Calculated properties

[PET-OMat-S (machine-learned potential)] rubidium yttrium cadmium arsenide RbYCdAs₂ (Cmc2₁), (010) slab, t_film = 7.5 Å: surface energy γ = 0.7 J/m^2
[PBE] titanium cobalt germanide TiCo₆Ge₆ (P6/mmm), (101̄1) slab, t_film = 11.4 Å: surface energy γ = 1.5 J/m^2
[PBE] orthorhombic MgSiN₂ (100) (Pna2₁), t_film = 10.6 Å: surface energy γ = 1.8 J/m^2
[MACE-MPA-0 (machine-learned potential)] Pb₂STe (112̄0) (R3̄m), t_film = 6.5 Å: surface energy γ = 0.4 J/m^2
[LDA] titanium cobalt nickel silicide TiCoNiSi₂ (I4̄m2), (100) slab, t_film = 7.1 Å (remark: doubtful: it includes the strain energy of another functional's geometry): surface energy γ = 2.7 J/m^2
[SevenNet-0 (machine-learned potential)] LiAlS2 (R3m), (11-20) surface, 9.4 Å film: surface energy γ = 0.3 J/m^2
[r2SCAN] HfWO4 (Cmmm), (010) surface, 7.0 Å film (remark: doubtful: it includes the strain energy of another functional's geometry): surface energy γ = 0.9 J/m^2
[EAM (force field)] PdNi (Pmmn), (001) surface, 10.8 Å film: surface energy γ = 1.8 J/m^2
[PET-OMat-S (machine-learned potential)] Cs2TiCl3Br3 (R3m), (11-20) surface, 11.1 Å film: surface energy γ = 0.1 J/m^2
[LDA] Cs2HgO2 (I4/mmm), (110) surface, 12.8 Å film (remark: doubtful: it includes the strain energy of another functional's geometry): surface energy γ = 0.2 J/m^2
[PBE] indium lithium oxide InLiO (P4/mmm), (110) slab, t_film = 4.3 Å: surface energy γ = 0.4 J/m^2
[SevenNet-0 (machine-learned potential)] TiWGe2Si2 (F222), (110) surface, 4.1 Å film: surface energy γ = 1.5 J/m^2
[r2SCAN] gallium aluminum arsenide Ga₃Al₂As₅ (R3m), (112̄0) slab, t_film = 6.0 Å (remark: doubtful: it includes the strain energy of another functional's geometry): surface energy γ = 0.8 J/m^2
[PBE] HgCd₂SeTe₂ (112̄0) (P3m1), t_film = 9.0 Å (remark: doubtful: it includes the strain energy of another functional's geometry): surface energy γ = 0.1 J/m^2
[PET-MAD-S 1.6 (machine-learned potential)] HfTi₂CN₂ (010) (Imm2), t_film = 8.7 Å: surface energy γ = 1.6 J/m^2
[LDA] B2 AlCo (110) (Pm3̄m), t_film = 9.9 Å: surface energy γ = 2.5 J/m^2